crystal, case, functional, remark, result
bare C54-TiSi2(001), "F atom (in C4F3; bonded to C; one of 3 alike) of reacted hexafluorobutadiene (split into C4F3 (on Si and Ti) and 3 × F (on Ti)), coverage 0.64 per nm²", RPBE ΔSCF on r²SCAN+rVV10 geometries, "its lab check passed, but had no case like this; the thin slab distorts; the surface is metastable, as it has a lower form; other products may be lower", "binding energy of the F 1s photoemission line (zero at the Fermi level, calibrated using one measured line) 686.13 eV"
amorphous Al2O3 with 7.2 F per nm², "surface F atom (bonded to 2 Al; 2.4 Å below the adsorbate-free surface's top heavy atom) beside reacted BCl3 (split into BCl2 (on O) and Cl (on Al)), coverage 0.90 per nm²", PBEsol ΔSCF on r²SCAN+rVV10 geometries, "its lab check passed, but had no case like this; one small patch, and a learned potential made the glass; the surface is metastable, as it has a lower form; other products may be lower", "F 1s binding energy (referenced to the vacuum level of the adsorbate-free surface, calibrated to one measured line) 692.85 eV"
fully H-covered Si(111) (one terminal H per top Si), "F atom (in F2N; bonded to N; one of 2 alike) of reacted NF3 (split into F2N (on Si) and F (on Si)), areal coverage of 0.87 per square nanometer", PBEsol ΔSCF on r²SCAN+rVV10 geometries, "other products may be lower; less sure, as electrons probably drifted into a level that the hole pulls down", "F 1s binding energy (referenced to the vacuum level of the adsorbate-free surface, calibrated to one measured line) 690.51 eV"
Mo(110)-(2×1) with 0.5 ML of O in threefold hollow sites, "F atom (in F4Mo; bonded to Mo, and to Mo of the surface) of reacted MoF6 (split into F4Mo (on Mo and O) and 2 × F (on Mo)), areal coverage of 0.89 per square nanometer", r²SCAN ΔSCF on r²SCAN+rVV10 geometries, "its lab check passed, but had no case like this; other products may be lower", "binding energy of the F 1s photoemission line (zero at the Fermi level, calibrated using one measured line) 684.09 eV"
(101)-oriented α-cristobalite SiO2 with a single-silanol surface concentration of 4.9 × 10¹⁴ cm⁻², "F atom (bonded to Ta; F-Ta 1.87 Å; one of 4 alike) of intact adsorbed TaF5, areal coverage of 0.61 per square nanometer", HSE06 ΔSCF on r²SCAN+rVV10 geometries, "its lab check passed, but had no case like this", "F 1s binding energy (referenced to the vacuum level of the adsorbate-free surface, calibrated to one measured line) 691.60 eV"
Ru(0001) with one fcc-bound H atom per top-layer Ru atom, "F atom (in ClF; bonded to Cl) of reacted ClF3 (split into ClF2 (on Ru) and F (on Ru)), areal coverage of 0.99 per square nanometer", r²SCAN ΔSCF on r²SCAN+rVV10 geometries, "its lab check passed, but had no case like this; other products may be lower", "binding energy of the F 1s photoemission line (zero at the Fermi level, calibrated using one measured line) 683.22 eV"
hydroxyl-covered monoclinic HfO2(-111) with OH densities of 2.3 nm⁻² (terminal) and 2.3 nm⁻² (bridging), "F atom (bonded to Hf of the surface) of reacted XeF2 (split into Xe (on Hf) and 2 × F (on Hf)), areal coverage of 0.76 per square nanometer", PBEsol ΔSCF on r²SCAN+rVV10 geometries, "its lab check passed, but had no case like this; other products may be lower", "F 1s binding energy (referenced to the vacuum level of the adsorbate-free surface, calibrated to one measured line) 688.76 eV"
Ir(111) surface with a 1/4 ML (2×2) oxygen overlayer in fcc hollow sites, "F atom (bonded to Mo, and to Ir of the surface; one of 2 alike) of intact adsorbed MoF6, areal coverage of 0.98 per square nanometer", PBEsol ΔSCF on r²SCAN+rVV10 geometries, "its lab check passed, but had no case like this; partly dissociated, with a bond stretched by over 18%; a bond of the surface opens", "binding energy of the F 1s photoemission line (zero at the Fermi level, calibrated using one measured line) 683.01 eV"
clean Co(0001) surface, "F atom (in F5Mo; bonded to Mo, and to 2 Co of the surface; one of 2 alike) of the adsorbed product of the step MoF6 → MoF5* + F*, areal coverage of 1.19 per square nanometer", PBEsol ΔSCF on r²SCAN+rVV10 geometries, "its lab check passed, but had no case like this; the product may have lower forms", "binding energy of the F 1s photoemission line (zero at the Fermi level, calibrated using one measured line) 683.82 eV"
hydroxylated wurtzite ZnO(0001) (5.6 bridging OH/nm²), "F atom (in C2F3O2; bonded to C; one of 3 alike) of the adsorbed product of the step OH* + CF3COOH → O2CCF3* + H2O, areal coverage of 0.92 per square nanometer", HSE06 ΔSCF on r²SCAN+rVV10 geometries, "its lab check passed, but had no case like this; the slab has an unscreened polarization field; the slab's own field lowers the top's lines by roughly 0.2 eV against the substrate's; the product may have lower forms", "F 1s binding energy (referenced to the vacuum level of the adsorbate-free surface, calibrated to one measured line) 692.15 eV"
bare InP (110) substrate, "F atom (bonded to In of the surface) of reacted F2 (split into F (on P) and F (on In)), areal coverage of 0.68 per square nanometer", PBEsol ΔSCF on r²SCAN+rVV10 geometries, "its lab check passed, but had no case like this; other products may be lower", "F 1s binding energy (referenced to the vacuum level of the adsorbate-free surface, calibrated to one measured line) 687.45 eV"
"clean NiSi(010) (Pnma setting, b the shortest axis)", "F atom (in F3S; bonded to S; one of 3 alike) of reacted SF6 (split into F3S (on Ni) and 3 × F (on Si)), areal coverage of 0.89 per square nanometer", PBEsol ΔSCF on r²SCAN+rVV10 geometries, "its lab check passed, but had no case like this; the thin slab distorts; the surface is metastable, as it has a lower form; other products may be lower", "binding energy of the F 1s photoemission line (zero at the Fermi level, calibrated using one measured line) 686.44 eV"